At the hybrid DFT (HSE06) level, a C dangling bond (backed by three C, a C on a Si site of the top layer) with added NH2 near the interface of SiO2 on the polar faces of 4H-SiC (model 4) (in the 4H-SiC, 1.1 Å away from interface 1 with SiO₂, Si face (0001)) (remark: one site in one model; a lower structure may be missing; the defect moves or rebonds away from this site; its depth differs with its charge; this method missed its lab check) shows a transition level above valence band of 4H-SiC (+1/0) of 0.58 eV.